Calculated properties

Compound	Symmetry	System	Functional	Remark	Result	experiment
HfPtSi	F-43m	neutral Si vacancy defect, 24 atoms per supercell	mBJ	-	calculated widest gap near the Fermi level 0.672 eV; calculated gap between filled and empty levels 0.000 eV	-
alpha-elemental gallium	-	(010) face, film 3.9 angstroms in thickness	DFT-LDA	-	work function 4.20 eV	Ga (Cmce): work function 4.4 eV (polycrystal)
VSnS$_2$Se$_2$	C2/m	-	MACE-MPA-0 (machine-learned potential)	doubtful: it includes the strain energy of another functional's geometry	energy of formation -0.46 eV/atom	-
Si$_3$CSn$_2$	Imm2	(010) face, film 17.7 angstroms in thickness	vdW-DF-cx	doubtful: it includes the strain energy of another functional's geometry	surface energy 1.22 J/m2	-
FeNiF$_4$	Cmmm	(010) face, film 6.7 angstroms in thickness	GGA-PBEsol	-	calculated band gap 0.00 eV	-
GeSnO$_4$	P2$_1$/c	-	GGA-PBE	-	lattice constant a 5.539 Å; lattice constant b 4.692 Å; lattice constant c 5.553 Å; density 6.362 g/cm³; mean distance to the nearest neighbour 1.935 Å; β of the conventional cell 112.5 °	-
Ti2SiGe	Pmmm	As substituting for Si, 1 in 8	GGA-PBE	-	density of states within about 0.4 eV of the Fermi level 0.653 states/eV per atom	-
TaWMo$_2$S$_8$	Pmm2	substitutional I on the S site (next to 1 Mo and 2 W), 1 out of 16	DFT-LDA	-	density of states within about 0.4 eV of the Fermi level 0.258 states/eV per atom	-
MoGeSi	Pmn2$_1$	-	DFT-LDA	-	energy of formation -0.39 eV/atom	-
Ca10ZnCdO12	C2/m	-	MACE-MPA-0 (machine-learned potential)	-	energy of formation -2.79 eV/atom	-
1T-titanium disulphide	-	neutral S vacancy defect, 27 atoms per supercell	GFN1-xTB (tight binding)	doubtful: it relaxed to a cell whose proportions differ from the given one's by over 8%	density of states within about 0.4 eV of the Fermi level 0.653 states/eV per atom	-
GeSb2Se2Te2	R-3m	(10-11) surface, 7.1 Å film	MACE-MPA-0 (machine-learned potential)	-	surface energy 0.11 J/m2	-
TiVMo$_6$N$_8$	P-3m1	-	RPBE	-	density of states within about 0.4 eV of the Fermi level 0.471 states/eV per atom	-
InGaTe$_2$	-	two-dimensional (2D) nanosheet	r2SCAN meta-GGA	-	electron affinity 3.83 eV	-
WMoTe$_4$	Cm	two-dimensional (2D) nanosheet, 3 ML	PBE+D3(BJ)	-	mean distance to the nearest neighbour 2.719 Å; height between the outermost atoms 17.39 Å; mean spacing of the layers 6.878 Å	-
Ge3Sn2SiN8	C2	-	MACE-MPA-0 (machine-learned potential)	-	shear modulus (Hill average) 71.62 GPa; Young's modulus (Hill average) 188.9 GPa; highest zone-centre vibration of the computed cell 764.5 cm⁻¹; energy of mixing from Ge3Si3N8 and Ge3Sn3N8 in the C2 structure -10.58 meV/atom	-
WTiO$_4$	I-4m2	(100) face, film 3.9 angstroms in thickness	r2SCAN meta-GGA	-	density of states within about 0.2 eV of the Fermi level 0.469 states/eV per atom	-
GaAlN$_2$	P3m1	(11-20) face, film 4.8 angstroms in thickness	HSE06@PBE	-	ionization energy 6.30 eV	-
Al$_2$Cl$_5$F	-	two-dimensional (2D) nanosheet	GGA-PBE	-	mean distance to the nearest neighbour 2.164 Å; height between the outermost atoms 2.841 Å; lattice constant a 6.020 Å; lattice constant b 9.843 Å; mean distance from Cl to its 2 nearest neighbours 2.340 Å; mean distance from F to its 2 nearest neighbours 1.876 Å	-
NbW$_3$Ti$_2$C$_6$	C2/m	(010) face, film 9.2 angstroms in thickness	GGA-PBE	-	calculated band gap 0.00 eV	-
SnSiGe$_2$	R3m	-	rev-vdW-DF2	doubtful	density of states within about 0.2 eV of the Fermi level 0.061 states/eV per atom	-
Zn$_2$SnGeS$_6$	R3	-	PET-MAD-S 1.6+D3(BJ) (machine-learned potential)	doubtful: the cell and its end members may not have kept one structure	energy of mixing from ZnSnS3 and ZnGeS3 in the R3c structure 7.300 meV/atom	-
Sc$_2$InY$_2$N$_5$	Immm	(010) face, film 9.3 angstroms in thickness	GGA-PBEsol	-	calculated band gap 0.69 eV	-
GaAlO$_3$	R-3	-	GGA-PBEsol	-	volume 9.1 Å³/atom	-